Simulation summary

* monoclinic HfO₂, Ca replacing Hf neighboring interstitial H (Ca(Hf)–Hᵢ), net spin 0 μB at charge +1 and 1 μB at charge 0, in a metastable form at charge 0: HISS (remark: one charge is never the lowest (negative U); this method missed its lab check) trap level E_t − E_v (0/+) 1.69 eV, trap depth E_c − E_t (0/+) 4.89 eV
* amorphous In-Ga-Zn oxide (In:Ga:Zn = 2:3:1), O atom (bonded to 1 In and 2 Ga at 1.91 to 2.11 Å), defect-free, quenched sample 8: HSE06 on r2SCAN geometries (remark: such values missed their lab check; a learned potential made the glass) C_Q(¹⁷O) 5.05 MHz
* baddeleyite (O₂Zr), Ge replacing Zr neighboring Mg replacing Zr (Ge(Zr)–Mg(Zr)), charge -1, spin 1/2, about C1 symmetry, nucleus: O with 3 Zr at 2.12 to 2.16 Å and 1 O at 2.14 Å, 2.14 Å from the atom with the most spin: r2SCAN on HSE06 geometries (remark: this charge is never the stable one) C_Q(¹⁷O) -5.39 MHz, ∫(ρ↑ − ρ↓) dV over the atom's Voronoi cell 0.404 electrons
* SiH₂CH₃ on Ni/Si-terminated NiSi(111) with 1.3 iPr-amd nm⁻² preadsorbed, 1.54 nm² cell, iPr-amd: N,N'-diisopropylacetamidinate: optB88-vdW//rev-vdW-DF2 (remark: the same calculation in rev-vdW-DF2 missed its lab check on clean surfaces; the clean surface's cell may differ in width) adsorption energy relative to that on the clean surface (positive = destabilized) 0.11 eV
* clean GaN(101̄0) surface, O atom (in O4Ru; bonded to Ru, and to Ga of the surface) of reacted RuO4 (split into O3Ru (on Ga and N) and O (on Ga)), coverage 1.01 per nm²: r2SCAN ΔSCF on r2SCAN+rVV10 geometries (remark: its lab check passed, but had no case like this; other products may be lower; less sure, as electrons probably drifted into a level that the hole pulls down) E_B(O 1s) (adsorbate-free surface E_vac = 0, calibrated to one experimental line) 535.26 eV
* the gas-phase oxidative addition Rh(EtCp)(CO) + GeH4 → RhH(EtCp)(GeH3)(CO): PW6B95-D3(BJ)//ωB97X-D3(BJ) (remark: the same calculation in ωB97M-V missed its lab check on transition metals' reaction enthalpies) enthalpy of reaction at 298 K -196.6 kJ mol⁻¹
* hydroxylated β-Ga2O3(010), with 5.8 terminal OH and 5.8 bridging OH per nm², reaction O-H* + AlMe3 → O-AlMe2* + CH4 (first ligand exchange), 1.37 nm² cell: r2SCAN+rVV10 Al-O internuclear distance across the new bond in the optimized product structure 1.82 Å
* amorphous In-Zn oxide (In:Zn = 1:2), O atom (bonded to 1 In and 3 Zn at 1.96 to 2.18 Å), defect-free, quenched sample 4: HSE06 on r2SCAN geometries (remark: such values missed their lab check; a learned potential made the glass) C_Q(¹⁷O) -2.27 MHz
* clean Co(0001), O atom (in C11H10Co2O5; bonded to C; O-C 1.18 Å) of the adsorbed product of the step CCTBA → CO* + C11H10Co2O5* (CCTBA dissociates at its Co-C bond), coverage 1.19 per nm²: r2SCAN+rVV10 (remark: the product may have lower forms) vertical distance above the highest heavy atom of the adsorbate-free surface 2.5 Å
* C-type O₃Y₂, Si replacing Y neighboring Zr replacing Y (Si(Y)–Zr(Y)), charge -1, C1 symmetry, local vibrational mode: the highest of 2 found about its light atoms, mainly a stretch of O-Si: DFT-r2SCAN normalized kinetic energy distribution (KED) weight in the mode for a neighboring O atom 1.71 Å away from the defect's Si 0.63, fraction of the mode's kinetic energy localized on the defect's Si atom 0.28, angle of the mode eigenvector to a ⟨100⟩ axis at the defect's silicon atom 25 degrees
* bixbyite In2O3 in Ia-3, C on O's site next to interstitial H, net spin 1 μB at charge 0 and 0 μB at charge -1: HISS + one-dimensional multiphonon theory with HSE06 coupling (remark: one charge is never the lowest (negative U); the carrier changes its orbital on the way; such values missed their lab check badly, and real capture can be far faster) direct multiphonon-emission cross section for conduction-band electron capture at 300 K, q = 0 8.1e-17 cm²
* Ge(110) with a monolayer of H (one on each outermost Ge atom), etch step (*Ge)(*GeH)GeF2 → the surface without it + GeF2(g) (GeF2 leaving; once the site has reacted with 1 HF), 1.36 nm² cell: HSE06-D3(BJ)//r2SCAN+rVV10 (remark: r2SCAN+rVV10 missed its lab check on desorption) ΔE for the reaction giving separated products 1.36 eV, E_des of the gaseous product 0.51 eV
* the reaction NiCp(NO)* → Ni(cyclo[CCHCHCHCH])(NO)* + H* on Si-terminated NiSi2(111) precovered with 5.2 I per nm², 1.15 nm² cell: rev-vdW-DF2 (remark: this method missed its lab check on clean surfaces' barriers) TS energy vs. gas-phase reactant 0.57 eV
* wurtzite AlN, Mn replacing Al (Mn(Al)), charge +1, spin 3/2, about Cs symmetry, nucleus: Mn with 4 N at 1.87 to 1.90 Å, part of the defect and with the most spin: PBEsol on HSE06 geometries (remark: transition-metal guests' couplings missed their lab check; the orbital term is left out, and may be large) ⁵⁵Mn Fermi contact parameter -87.6 MHz, ⁵⁵Mn dipolar HFC constant (A∥ − A_iso)/2 -25.7 MHz
* Si(100)-(2×1), with one Cl on each dimer atom, band of the Si-Cl stretch of Cl bonded to Si (the higher in wavenumber of 2 such; one mode per cell), 1.2 nm² cell: DFT-PBEsol (remark: not checked against measurements; rough, from few k-points) in-plane IR intensity per cell (x + y) 0.0 km/mol
* rutile GeO2 in P42/mnm, Fe on Ge's site, charge +1, spin 3/2, about D2h symmetry, nucleus: Ge with 6 O at 1.87 to 1.97 Å, 3.47 Å from the atom with the most spin, mean of 4 alike: PBEsol on HSE06 geometries (remark: not a gapped ground state in this method; the isotropic part lacks core polarization) isotropic hyperfine coupling A_iso of the ⁷³Ge nucleus 0.33 MHz, uniaxial part (A∥ − A_iso)/2 of the Ge-73 hyperfine tensor -0.05 MHz
* bare Mo(110), band of the rock of CH3 bonded to three Mo (the lower in wavenumber of 2 such; one mode per cell) at the reacting site after the step Pt(MeCp)Me3 → Pt(MeCp)Me2* + Me*, 1.1 nm² cell: DFT-PBEsol (remark: such values missed their lab check in r2SCAN+rVV10; other bonds also changed, which the equation doesn't show; the product may have lower forms) harmonic frequency 447 cm-1
* SiH2I adsorbed on Si-terminated tetragonal MoSi2(112) precovered with 1.8 C6H6 per nm², 1.65 nm² cell: optB88-vdW//rev-vdW-DF2 (remark: the same calculation in rev-vdW-DF2 missed its lab check on clean surfaces; the clean surface's cell may differ in width) adsorption energy relative to that on the clean surface (positive = destabilized) 0.08 eV
* formation of cyclo[CCCH₂CH₂CCCH₂CH]* and H* from cyclo[CCCH₂CH₂CCHCH₂CH]* on the Ir(100) facet: r2SCAN+rVV10//rev-vdW-DF2 (remark: the same calculation in rev-vdW-DF2 missed its lab check) activation energy (E_a) relative to the adsorbed reactant state 0.13 eV
* five-coordinate site of GaF₃(011̄2), reaction Ga(SCH3)2* + F* + CH3SH(g) → Ga(SCH3)3* + HF(g) at a top Ga atom (originally bonded to 5 F), 2.01 nm² cell: rev-vdW-DF2//r2SCAN+rVV10 (remark: not checked against measurements; a state may be metastable) reaction energy of the ligand's uptake 0.40 eV
* γ-TiAl(110), Al termination, with F in a subsurface interstitial site, indices of the four-atom cell, the most weakly bound atom of an adsorbed layer of 10.2 F atoms/nm² (7 per cell), with the others left on the surface, most stable site up to 2.15 Å deep: BEEF-vdW on rescaled rev-vdW-DF2 geometries (remark: the same calculation in rev-vdW-DF2 missed its lab check on pure metals; metastable, as a structure with another adatom moved lies lower) energy referenced to fluorine adsorbed on the surface 2.50 eV
* a-Al₂O₃ functionalized with OH at 7.2 groups/nm², C atom (in a molecule with no bond to the surface; bonded to 2 H, C and Ru; one of 2 alike) of intact adsorbed (2,4-dimethylpentadienyl)(ethylcyclopentadienyl)ruthenium, coverage 0.90 per nm²: HSE06 ΔSCF on r2SCAN+rVV10 geometries (remark: its lab check passed, but had no case like this; one small patch, and a learned potential made the glass; the surface is metastable, as it has a lower form) E_B(C 1s) (adsorbate-free surface E_vac = 0, calibrated to one experimental line) 288.84 eV
* InGaZnO4 in P2/m, Mg on Zn's site next to N on O's site, with its cations ordered, on the O site with 2 Ga + 2 Zn neighbours at a mean 2.03 Å, net spin 1 μB at charge 0 and 0 μB at charge -1: HSE06 + one-dimensional multiphonon theory (remark: the pair isn't bound at some charges; other routes probably dominate; depends on where the coupling is taken; such values missed their lab check badly, and real capture can be far faster) σ_p (direct multiphonon, 300 K, q = -1) 2.3e-15 cm², σ_p (direct multiphonon, 150 K, q = -1) 1.2e-15 cm², σ_p (direct multiphonon, 450 K, q = -1) 4.7e-15 cm², hole capture coefficient C_p at 300 K by direct multiphonon capture, initial charge state -1 1.8e-08 cm³/s, activation energy of the hole capture cross section near 300 K for charge state -1 0.04 eV
* interstitial H atom near the interface of an Al₂O₃ layer on Ge(001), 0.9 Å into the amorphous Al2O3 from interface 1, the upper (001) face of Ge against Al2O3, bonded to 1 O at charge +1, bonded to 1 O at charge -1: DFT-r2SCAN (remark: one site in one model; includes a wider rearrangement of the stack; the H stays a proton, with its electrons on the stack's own atoms; the same calculation in HSE06 missed its lab check) effective U for charge state 0 -0.40 eV